transition-state theory on r²SCAN+rVV10 run on α-cristobalite SiO2(101) surface with a single-silanol density of 4.9 nm⁻², MoO2Cl2 adsorbed on a full inhibitor layer of (dimethylamino)trimethylsilane (bound by SiMe3(NMe2) + H* → SiC3H9* + C2H7N; 2.5 per nm²), less one molecule per cell,, 1.63 nm² cell (remark: not checked against measurements; with estimated vibrations) finished: Arrhenius activation energy of molecular desorption at 400 °C = 0.77 eV, log10 of the desorption prefactor of the molecularly adsorbed species in s⁻¹ at 400 °C = 18.1, log10[k_des,mol (s⁻¹)] at 250 °C = 10.7, log10[k_des,mol (s⁻¹)] at 400 °C = 12.4
transition-state theory on r²SCAN+rVV10 run on amorphous Si3N4, surface groups: 4.3 NH2/nm² + 4.3 NH/nm², H2O adsorbed on a full inhibitor layer of acetylacetone (enol) (bound by Hacac + NH2* → C5H7O2* + NH3; 3.4 per nm²), 1.16 nm² cell (remark: this method missed its lab check on layers' densities and losses; one patch of a glass that a learned potential made; the slab has a lower form) finished: Arrhenius activation energy of molecular desorption at 250 °C = 0.30 eV, log10 of the desorption prefactor of the molecularly adsorbed species in s⁻¹ at 250 °C = 15.3, log10[k_des,mol (s⁻¹)] at 150 °C = 11.8, log10[k_des,mol (s⁻¹)] at 250 °C = 12.5, log10[k_des,mol (s⁻¹)] at 350 °C = 12.9
transition-state theory on optB88-vdW//r²SCAN+rVV10 run on bare W(110) surface, SiH3(NSi2H6) adsorbed on a full inhibitor layer of aniline (bound by aniline → C6H6N* + ½ H2; 2.0 per nm²), less one molecule per cell,, 1.48 nm² cell (remark: not checked against measurements; with estimated vibrations) finished: Arrhenius activation energy of molecular desorption at 250 °C = 4.99 eV, log10[k_des,mol (s⁻¹)] at 150 °C = -38.0, log10[k_des,mol (s⁻¹)] at 250 °C = -26.6, log10[k_des,mol (s⁻¹)] at 350 °C = -18.9
transition-state theory on optB88-vdW//r²SCAN+rVV10 run on bare Mo(110) surface, MoCl5 adsorbed on a full inhibitor layer of phenol (bound by phenol → C6H5O* + ½ H2; 2.6 per nm²), less one molecule per cell,, 1.54 nm² cell (remark: not checked against measurements; with estimated vibrations) finished: Arrhenius activation energy of molecular desorption at 400 °C = 5.52 eV, log10[k_des,mol (s⁻¹)] at 250 °C = -35.2, log10[k_des,mol (s⁻¹)] at 400 °C = -23.3, log10[k_des,mol (s⁻¹)] at 550 °C = -15.8
transition-state theory on optB88-vdW//r²SCAN+rVV10 run on amorphous Al2O3 with 7.2 OH per nm², Mo(CO)6 adsorbed on a full inhibitor layer of acetylacetone (enol) (bound by Hacac + OH* → C5H7O2* + H2O; 3.6 per nm²), less one molecule per cell,, 1.11 nm² cell (remark: not checked against measurements; one patch of a glass that a learned potential made; the slab has a lower form; with estimated vibrations) finished: Arrhenius activation energy of molecular desorption at 250 °C = 0.54 eV, log10[k_des,mol (s⁻¹)] at 150 °C = 10.0, log10[k_des,mol (s⁻¹)] at 250 °C = 11.2, log10[k_des,mol (s⁻¹)] at 350 °C = 12.0
transition-state theory on optB88-vdW//r²SCAN+rVV10 run on bare Ru(0001) surface, dichlorobis(cyclopentadienyl)hafnium adsorbed on a full inhibitor layer of bis(dimethylamino)dimethylsilane (bound by SiMe2(NMe2)2 → SiC6H17N2* + ½ H2; 1.9 per nm²), less one molecule per cell,, 1.57 nm² cell (remark: not checked against measurements; with estimated vibrations) finished: Arrhenius activation energy of molecular desorption at 250 °C = 1.37 eV, log10[k_des,mol (s⁻¹)] at 150 °C = 2.9, log10[k_des,mol (s⁻¹)] at 250 °C = 6.0, log10[k_des,mol (s⁻¹)] at 350 °C = 8.1